DFT results

1. lithium chromium oxide Li₃Cr₂O₅ (P1̄): r²SCAN+U density of states effective mass for electrons 23 m_e, effective DOS Nc (T = 300 K) 2.8e+21 cm⁻³, separation between the lowest conduction band and the next one of the same spin 0.00 eV, hole effective mass mh* 5.4 m_e, hole density-of-states effective mass 5.2 m_e, Nv at room temperature 3e+20 cm⁻³
2. barium tin phosphide Ba₆Sn₂P (P2₁/c): DFT (r2SCAN) density of states effective mass for electrons 1.4 m_e, effective DOS Nc (T = 300 K) 4e+19 cm⁻³, separation between the lowest conduction band and the next one of the same spin 0.07 eV, hole effective mass mh* 3.1 m_e, hole density-of-states effective mass 4.3 m_e, Nv at room temperature 2.2e+20 cm⁻³
3. Cs₂KRhOF₅ (I4mm): DFT (r2SCAN) density of states effective mass for electrons 7.6 m_e, effective DOS Nc (T = 300 K) 5.2e+20 cm⁻³, separation between the lowest conduction band and the next one of the same spin 0.00 eV, separation between the spin-up and spin-down conduction band minima 1.07 eV, hole effective mass mh* 10 m_e, hole density-of-states effective mass 6.2 m_e
4. Ca5BiP2 (I4/mcm): r²SCAN+rVV10 density of states effective mass for electrons 0.61 m_e, effective DOS Nc (T = 300 K) 1.2e+19 cm⁻³, separation between the lowest conduction band and the next one of the same spin 0.29 eV, hole effective mass mh* 1.5 m_e, hole density-of-states effective mass 1.9 m_e, Nv at room temperature 6.7e+19 cm⁻³
5. PbFeBrCl₄ (P1̄): r²SCAN+U+rVV10 density of states effective mass for electrons 17 m_e, effective DOS Nc (T = 300 K) 1.8e+21 cm⁻³
6. calcium cobalt ruthenium oxide Ca₂CoRuO₆ (P1̄): r²SCAN+U density of states effective mass for electrons 3.4 m_e, effective DOS Nc (T = 300 K) 1.6e+20 cm⁻³, separation between the lowest conduction band and the next one of the same spin 0.04 eV, hole effective mass mh* 4.9 m_e, hole density-of-states effective mass 6.9 m_e, Nv at room temperature 4.5e+20 cm⁻³
7. Co₃Cr₃Te₂O₁₆ (Cm): r²SCAN+U density of states effective mass for electrons 2.8 m_e, effective DOS Nc (T = 300 K) 1.2e+20 cm⁻³, separation between the spin-up and spin-down conduction band minima 1.36 eV, hole effective mass mh* 2.5 m_e, hole density-of-states effective mass 3.8 m_e
8. potassium americium fluoride K₄AmF₁₀ (C2/m): DFT (r2SCAN) density of states effective mass for electrons 27 m_e, effective DOS Nc (T = 300 K) 3.5e+21 cm⁻³, separation between the lowest conduction band and the next one of the same spin 0.00 eV, hole density-of-states effective mass 18 m_e, Nv at room temperature 1.8e+21 cm⁻³, separation of the two highest valence bands in the VBM spin channel 0.52 eV
9. Ag3(CO3)2 (P-1): r²SCAN+rVV10 density of states effective mass for electrons 14 m_e, effective DOS Nc (T = 300 K) 1.3e+21 cm⁻³, separation between the lowest conduction band and the next one of the same spin 1.37 eV, hole effective mass mh* 0.75 m_e, hole density-of-states effective mass 4.0 m_e, Nv at room temperature 2e+20 cm⁻³
10. silver rhodium vanadium selenide Ag₂RhV₂Se₆ (P1̄): DFT (r2SCAN) density of states effective mass for electrons 2.0 m_e, effective DOS Nc (T = 300 K) 7e+19 cm⁻³, separation between the lowest conduction band and the next one of the same spin 0.07 eV, separation between the spin-up and spin-down conduction band minima 0.53 eV, hole effective mass mh* 0.75 m_e, hole density-of-states effective mass 0.68 m_e
11. zinc manganese oxide ZnMn₃O₁₀ (P1̄): r²SCAN+U+rVV10 density of states effective mass for electrons 16 m_e, effective DOS Nc (T = 300 K) 1.6e+21 cm⁻³, separation between the lowest conduction band and the next one of the same spin 0.15 eV, hole density-of-states effective mass 20 m_e, Nv at room temperature 2.3e+21 cm⁻³, separation of the two highest valence bands in the VBM spin channel 0.01 eV
12. BaBiF6 (P42/mcm): DFT (r2SCAN) density of states effective mass for electrons 15 m_e, effective DOS Nc (T = 300 K) 1.5e+21 cm⁻³, separation between the lowest conduction band and the next one of the same spin 0.00 eV, hole effective mass mh* 28 m_e, hole density-of-states effective mass 17 m_e, Nv at room temperature 1.8e+21 cm⁻³